DFT results

compound & system & functional & remark & result \\
\hline
β-Si$_3$N$_4$ & carbon–carbon defect pair (CSi–CSi), charge -1, spin 1/2, about C1 symmetry, nucleus: Si with 4 N at 1.72 to 1.76 Å, 2.77 Å from the atom with the most spin & DD-PBE0 on HSE06 geometries & this charge is never the stable one & ∫(ρ↑ − ρ↓) dV over the atom's Voronoi cell 0.018 electrons \\
rutile TiO$_2$ & (101) film at -3% biaxial strain, space group P21/c, the ideal rutile cell's axes & PBEsol & not checked against measurements & unit-cell edge length a 4.531 Å; length of lattice vector b 4.455 Å; unit cell parameter c 2.961 Å; formula-unit volume 29.85 Å³; max(abs(α − 90°), abs(β − 90°), abs(γ − 90°)) 2.8 degrees \\